BiSbSe3 (No. 160) was studied in PBE+D3(BJ), where its incompressibility equals 40 GPa.
VZr (No. 65) was studied in r2SCAN, where its electronic density of states near the Fermi level (within about 0.2 eV) equals 1.338 states/eV per atom, its ⟨vF⟩ equals 3.786 10⁵ m/s, its spin polarisation of the electronic states near the Fermi level equals -17.72 % and its largest local magnetic moment (spin contribution) equals 1.719 Bohr magnetons.
Within LDA (VWN), Sc4C3N (No. 221) is found to have an electronic density of states near the Fermi level (within about 0.2 eV) of 0.587 states/eV per atom.
A nanosheet of GaSe (gallium(II) selenide) (in-plane strain: +0.8%, biaxial) was studied in PBE0@PBE, where its calculated min. direct gap equals 3.548 eV.